| compound | space group | theory | C_abs/V of a small sphere in water (400–700 nm) [μm²/μm³] | C_abs/V of a small sphere in water (700–1350 nm) [μm²/μm³] |
|---|---|---|---|---|
| SnIn3Pt4Y2 | P-4m2, tetragonal | r2SCAN | 19 | 5.4 |
| Ge2AsS2 | C2/m, monoclinic | r2SCAN+rVV10 | 7.3 | 4.0 |
| Sn4SbTe2Se | P2/m | r2SCAN+rVV10 | 8.5 | 2.0 |
| Ga5Ag7Ca | Imm2, orthorhombic | r2SCAN | 13 | 3.0 |
| Tl4Au3Rb | P4/mmm, tetragonal | r2SCAN | 20 | 7.2 |
| HgAsP | P-1, triclinic | r2SCAN+rVV10 | 11 | 9.3 |
| Zn3Ag2Ba | C2/m, monoclinic | r2SCAN | 23 | 3.6 |
| Ni5IrZn4 | P4/mmm | r2SCAN | 20 | 4.3 |
| LaIrPO | P4/nmm | r2SCAN | 11 | 7.4 |
| Y2Pd3PtGa4 | P-4m2 | r2SCAN | 27 | 4.6 |
| Ga5CoHo | P4/mmm, tetragonal | r2SCAN | 9.2 | 5.2 |
| TaBe | Cmcm | r2SCAN | 19 | 7.0 |
| Pb2KCl6 | P42/mnm, tetragonal | r2SCAN+rVV10 | 5.7 | 3.6 |
| Zn3Au4AgCa2 | P-4m2, tetragonal | r2SCAN | 28 | 2.9 |
| Y3IrB7 | Cmcm | r2SCAN | 13 | 6.4 |
| AuPd2La2 | Cmmm, orthorhombic | r2SCAN | 19 | 8.3 |